La_Ba at the 180° (100) domain wall in tetragonal BaTiO3, SrTiO3-clamped a and b axes, net charge +1 on the defect, crystal coordinates (0, 0, 0) in the non-polar parent cell, defect density on the wall 1 per 65 Å²; r²SCAN on r²SCAN+rVV10 geometries (remark: not checked against measurements; the defect partly reverses its neighbours; uncorrected for its images' field, which can attract the wall); defect–wall interaction energy, with attraction counted as positive: 0.001 eV; abs(E_domain 1 − E_domain 2) of the defect: 0.000 eV
ZrCl4 adsorbed on an amorphous HfO2 surface carrying 6.7 F per nm², adsorbed without dissociation, 0.84/nm²; HSE06-D3//r²SCAN+rVV10 (remark: not checked against measurements; one small patch, and a learned potential made the glass; the surface is metastable, as it has a lower form; a bond of the surface opens); adsorption energy (negative if bound): -2.35 eV
Pca2_1 ZrO2:(Y,Ga) with 6.25% Y and 6.25% Ga on the cation sublattice and 3.12% charge-compensating V_O on the O sublattice, stress-free, one Zr28Y2Ga2O62 SQS, monodomain, 1 = long axis, 3 = polarization direction with fluorite as the nonpolar reference; HSE06 (remark: not checked against measurements; the polar phase is strongly distorted; functionals disagree widely); d33: -2.8 pm/V; effective d33,f of a film clamped by its substrate, along c: -3.59 pm/V
aqueous cleavage of the Hf-O bond of Hf(OH)3-OAl(OH)2(H2O) (a cluster model of doped or mixed HfO2) by water, hydrolysis in pure water, 3 additional explicit water molecules; ωB97M-V/C-PCM//B3LYP-D4 (remark: this method missed its lab check; includes the metal's uptake of water; the metal may hold too few waters; forms with a further bridge, which can be much lower, were left out); ΔG of the reactant complex vs. separated reactants (25 °C): -114.5 kJ/mol; relative Gibbs free energy of the Hf–O cleavage TS at 25 °C (separated reactants = 0): -30.3 kJ/mol; Gibbs free energy of the product complex relative to the separated reactants at 25 °C: -101.8 kJ/mol
diamond cubic Si, As(Si)–N(i) complex, +1 charge state, S = 1/2, symmetry close to C1; PBEsol on HSE06 geometries (remark: this charge is never the stable one); combined contribution of all arsenic atoms to the net spin magnetisation: 0.01 electrons; combined contribution of all nitrogen atoms to the net spin magnetisation: 0.01 electrons; combined contribution of all silicon atoms to the net spin magnetisation: 0.98 electrons
amorphous mixed oxide of indium, gallium and zinc in the atomic proportions 2:2:1, Zn atom (bonded to 4 O at 1.91 to 2.07 Å), quenched structure 8, no defects; HSE06 on r²SCAN geometries (remark: such values missed their lab check; a learned potential made the glass); ⁶⁷Zn C_Q: 20.0 MHz
amorphous In-Ga-Zn oxide (In:Ga:Zn = 3:1:1), O atom (bonded to 2 In, 1 Ga and 1 Zn; 3.48 Å from the defect) at interstitial H (charge +1; as a hydroxyl; nearest metals Zn at 2.5 Å, In at 2.7 Å, Zn at 2.7 Å, In at 2.8 Å and Zn at 2.8 Å); r2SCAN (remark: such values missed their lab check; a learned potential made the glass); C_Q(¹⁷O): 1.51 MHz; EFG asymmetry parameter η: 0.58
Langmuir–Hinshelwood step H2* + Cl* → HCl* + H* on Al/Ir-terminated IrAl(110); RPBE//rev-vdW-DF2 (remark: not checked against measurements); ΔEr (each adsorbed species calculated separately): 0.04 eV
Al(CH3)2_ad on the Al3Sc(111) facet terminated by both Al and Sc in the presence of 16.4 preadsorbed aluminum atoms per nm², A = 1.16 nm²; r²SCAN+rVV10//rev-vdW-DF2 (remark: the same calculation in rev-vdW-DF2 missed its lab check on clean surfaces; the surface itself rearranges; the layer rearranges into a lower form than its reference; an adsorbed state may be short-lived); formation energy relative to Al(s), CH4(g) and H2(g): 0.90 eV; weakening of adsorption relative to the clean surface (positive if weaker): 0.58 eV
bare W(110) surface, trimethylaluminium adsorbed on a full inhibitor layer of butanethiol (bound by BuSH → C4H9* + S* + ½ H2; 2.7 per nm²), less one molecule per cell,, supercell area of 1.48 nm²; optB88-vdW//r²SCAN+rVV10 (remark: not checked against measurements); E_ads of the molecule (negative = bound): -1.56 eV
amorphous InGaO_x (In/Ga = 1/1), In atom (neighbours O at 2.07, 2.12, 2.15, 2.20 and 2.34 Å; nearest metal Ga at 2.93 Å; 2.23 Å from the defect) at an O vacancy (charge +1; the missing O was bonded to 3 In and 1 Ga; nearest metals In at 2.1 Å, In at 2.2 Å, In at 2.5 Å, Ga at 3.2 Å and Ga at 3.2 Å); r2SCAN (remark: a learned potential made the glass; this form is never the stable one in HSE06); local s spin magnetization inside the PAW sphere: 0.027 electrons; np↑ − np↓ within the atomic PAW sphere: 0.021 electrons; net spin of d character in the atom's projector augmented-wave sphere: 0.007 electrons
gas-phase addition of H2O to MoO2I2 to form MoO(OH)2I2; transition-state theory with Eckart tunneling on ωB97M-V//ωB97X-D3(BJ) (remark: not checked against measurements; may be far slower at low pressure); log₁₀ reaction probability per collision (100 °C, high-pressure limit): -15.1; log₁₀ reaction probability per collision (200 °C, high-pressure limit): -13.0; log₁₀ reaction probability per collision (300 °C, high-pressure limit): -11.6; log₁₀ reaction probability per collision (400 °C, high-pressure limit): -10.5
β-Si3N4, P(Si)–H(i) complex, total magnetic moment 1 μB for q = -1 and 0 μB for q = -2; HSE06 (remark: it has rearranged away from the named sites; one charge is never the lowest (negative U); such values missed their lab check); reorganization energy in charge state -1, from the optimized geometry of charge state -2: 1.29 eV; S (q = -1, from the q = -2 geometry): 26; effective mode energy in charge state -1, one-dimensional -1/-2 configuration coordinate: 45 meV; reorganization energy in charge state -2, from the optimized geometry of charge state -1: 1.22 eV; S (q = -2, from the q = -1 geometry): 21; effective mode energy in charge state -2, one-dimensional -1/-2 configuration coordinate: 52 meV
4H-SiC (P63mc), point defect Ti(i), most stable configuration of each charge state; HSE06 (remark: not checked against measurements); Ω_rel for q = +2 with EF at the valence-band maximum: 12.1 Å3; relaxation volume in charge state +2 with the Fermi level at the conduction band minimum: 12.9 Å3; strain derivative of the defect formation energy, dE_f/dε, for biaxial tension in the (001) plane, q = +2, EF at the VBM: -435 meV/%; formation energy change per unit tensile strain under [100] uniaxial stress, q = +2, EF at the valence band maximum: -172 meV/%
(0001)-oriented α-quartz (SiO2) with 9.7 × 10¹⁴ geminal surface hydroxyls per cm², etch step (*O)Si(OH)3 + H2O(g) → *OH + Si(OH)4(g) (H2O breaking the last Si-O back bond; once the site has reacted with 1 H2O), in-plane cell area of 1.44 nm²; HSE06-D3(BJ)//r²SCAN+rVV10 (remark: not checked against measurements; a better way to the gas may need less); E_des of the gaseous product: 1.42 eV
reaction Ir(EtCp)(cod)* → Ir(cyclo[CCH2CH2CHCHCH2CH2CH])(EtCp)* + H* on Ir(111) precovered with 5.6 NH per nm², 1.61 nm² cell, cod: 1,5-cyclooctadiene; harmonic transition-state theory on rev-vdW-DF2 (remark: this method missed its lab check on clean surfaces' barriers; the layer has a lower arrangement that the search missed; the layer rearranges into a higher form than its reference, and a lower one may exist; the search may have missed a lower arrangement of the layer; any barrier to entering the layer is left out; may be too fast, as any rise to the separated fragments isn't counted); log10 of the reactive uptake coefficient at 300 °C, excluding site blocking by the layer: -6.2
zinc-blende InSb (F-43m), Cl on Sb's site, with the pure elements as reservoirs; r²SCAN+rVV10 with HSE06 band edges (remark: an unsure finite-size correction; not checked against measurements); defect formation energy at mid-gap: -0.54 eV; most stable charge state with the Fermi level at midgap: 2 e
amorphous InGaO_x (In/Ga = 3/1), O atom (bonded to 4 In; 4.00 Å from the defect) at an O vacancy (charge 0; the missing O was bonded to 1 In and 2 Ga; nearest metals Ga at 1.5 Å, In at 1.9 Å, Ga at 2.4 Å, Ga at 2.7 Å and Ga at 3.5 Å); LAK on r²SCAN geometries (remark: such values missed their lab check; a learned potential made the glass; the sign means little, as η is near 1); C_Q(¹⁷O): -1.47 MHz
cation-deficient wurtzite Ga0.75Sc0.25N with 4.17% of cation sites vacant to compensate O on 12.5% of anion sites, zero pressure, one Ga34Sc12N42O6 SQS, single-domain state; r2SCAN (remark: the same calculation in r2SCAN+rVV10 missed its lab check); d33: 8.6 pm/V; d31: -3.2 pm/V; d15: -2.9 pm/V; effective d33,f of a film clamped by its substrate, along c: 5.83 pm/V
decomposition of adsorbed Mo(N(CH3)2)4 to adsorbed Mo(CH3NCH2)(N(CH3)2)3 and adsorbed H on molybdenum (110) precovered with 24.0 boron atoms per square nanometer, A = 1.75 nm²; rev-vdW-DF2 (remark: this method missed its lab check on clean surfaces' barriers; the search may have missed a lower arrangement of the layer; the clean surface's value is doubtful; the clean surface's cell may differ in width); difference in gas-referenced transition-state energy between the covered and clean surfaces (covered − clean): 0.13 eV
reaction Ru(CH3)Cp(CO)2(g) + 14 N2O(g) → Ru(s) + 8 CO2(g) + 4 H2(g) + 14 N2(g); ωB97M-V with measured sublimation enthalpies (remark: this method missed its lab check); enthalpy of reaction at 298 K: -43.23 eV
the gas-phase reaction Pd(allyl)(hfac) → Pd(allyl) + hfac, hfac: hexafluoroacetylacetonato; a collision-limit estimate on ωB97M-V//PBE0-D3(BJ) (remark: not checked against measurements; unsure, as CCSD(T) disagrees); log10 of the upper limit to the high-pressure-limit rate constant (s⁻¹) at 200 °C: -23.1; log10 of the upper limit to the high-pressure-limit rate constant (s⁻¹) at 300 °C: -15.2; log10 of the upper limit to the high-pressure-limit rate constant (s⁻¹) at 400 °C: -9.8
bare Cu(111) surface, reaction [C4H9O3P]H* + Hf(OtBu)4 → [C4H9O3P]Hf(OtBu)3* + tBuOH (Hf(OtBu)4 = tetrakis(tert-butoxo)hafnium) at a full inhibitor layer of butylphosphonic acid (bound by BuPO3H2 → PC4H10O3* + ½ H2; 5.4 per nm²), less one molecule per cell,, supercell area of 1.48 nm²; r²SCAN+rVV10 (remark: an unconfirmed saddle; the reference layer relaxed to a lower form); shorter reacting H-O distance at the transition state: 1.03 Å; d_long(H-O) of the reacting pairs at the TS: 1.50 Å; shorter reacting Hf-O distance at the transition state: 2.16 Å; d_long(Hf-O) of the reacting pairs at the TS: 2.83 Å
P4mm PbTiO3(001) ferroelectric capacitor with SrO-terminated SrRuO3(001) top and bottom electrodes in short circuit, 21 cation planes thick, ending in TiO2, cubic perovskite SrRuO3 strained to fit the film, abrupt single-domain model, planes counted from the interface that the polarization points away from; r²SCAN+rVV10 (remark: not checked against measurements); average atoms-in-molecules (AIM) charge per cation in cation layer 19: 2.32 e; average atoms-in-molecules (AIM) charge per cation in cation layer 20: 1.43 e; average atoms-in-molecules (AIM) charge per cation in cation layer 21: 2.29 e
one Hf atom on free-standing graphene with a N-substituted C monovacancy (3 N atoms replacing the rim atoms), relaxed adsorption geometry; r²SCAN+rVV10 (remark: this method missed its lab check); vertical distance from the sheet midplane: 1.48 Å
bare Co(0001), MoOF4 adsorbed, 0.84 nm² cell, gas at 10 Pa; transition-state theory on rev-vdW-DF2//r²SCAN+rVV10 (remark: this method missed its lab check on desorption; the adsorbed molecule has a nearly broken bond); lg θeq for molecular adsorption at 250 °C, with no reactions considered: -3.1
cubic Al (Fm-3m), freestanding 0.95-nm-diameter nanowire oriented along the [111] direction, 31 atoms per unit cell, T = 300 K, transport along the wire axis; r2SCAN (remark: not checked against measurements); Sharvin conductance: 6.86 G₀; conductance per unit cross-section in the ballistic limit: 0.746 ×10¹⁵ S/m²; ballistic conductance per area normalized to the bulk value: 0.531; bulk-normalized conductivity (CRTA, same τ as bulk): 0.312
clean TiN(100), reaction SiMe3(NMe2) → C5H14NSi* + H* (by C-H scission, on the surface's metal atoms; SiMe3(NMe2) = (dimethylamino)trimethylsilane), in-plane cell area 1.16 nm², pressure of the gas 10 Pa; transition-state theory on optB88-vdW//r²SCAN+rVV10 (remark: r2SCAN+rVV10 missed its lab check on sticking probabilities); Arrhenius activation energy Ea with the adsorbed state as initial state, T = 250 °C: 1.41 eV; log10[k(250 °C)/s⁻¹] for the adsorbed precursor state reacting: -1.3; log10 of the backward rate constant (s⁻¹) at 250 °C: 1.5; log10 of the reactive sticking probability at 250 °C: -10.5
single Au atom on freestanding 1H-WSe2 monolayer with an Se divacancy formed by removing the top and bottom Se atoms of one column, relaxed adsorption geometry; r²SCAN+rVV10; Bader partial charge of gold: -0.25 e; Hirshfeld spin moment of Au: 0.04 Bohr magnetons; total magnetic moment: 1 Bohr magnetons; shortest Au-W distance: 2.70 Å
Ag (Fm-3m), Ru on Ag's site; PBEsol (remark: this method missed its lab check); formation energy relative to the unstrained crystal at -1.5% hydrostatic volume strain: -40 meV; formation energy relative to the unstrained crystal at +1.5% hydrostatic volume strain: 40 meV; ΔEf at -2% biaxial strain in the (111) plane: -37 meV; ΔEf at +2% biaxial strain in the (111) plane: 92 meV; change in defect formation energy at -1% strain under uniaxial stress along [100]: -4 meV; change in defect formation energy at +1% strain under uniaxial stress along [100]: 4 meV
wurtzite GaN (P63mc), point defect Mn(Ga), q = -1, S = 5/2, without phonon–carrier scattering, n_def = 1×10²⁰ cm⁻³; PBEsol (partly with r²SCAN force constants) + T-matrix and Boltzmann transport (remark: the same calculation in r2SCAN missed its lab check on dopants that give free carriers; the defect's scattering is probably a little low; leaves out scattering by the defect's spin or reorientation); mean phonon-defect scattering rate at 1 THz (force-constant perturbation only): 0.047 ns⁻¹; mean phonon-defect scattering rate at 1.5 THz (force-constant perturbation only): 0.24 ns⁻¹; mean phonon-defect scattering rate at 2 THz (force-constant perturbation only): 0.83 ns⁻¹; mean phonon-defect scattering rate at 3 THz (force-constant perturbation only): 7.2 ns⁻¹; mean phonon-defect scattering rate at 4 THz (force-constant perturbation only): 64 ns⁻¹; mean phonon-defect scattering rate at 6 THz (force-constant perturbation only): 42 ns⁻¹
gaseous RuOCl4, name: tetrachlorooxoruthenium; B2GP-PLYP-D3(BJ)//ωB97X-D3(BJ) (remark: not checked against measurements); vertical ionization energy: 10.42 eV; IE_ad (rearranged cation structure): 10.69 eV; vertical electron affinity EA_v: 3.43 eV; EA_ad: 4.23 eV; anion vertical detachment energy: 4.37 eV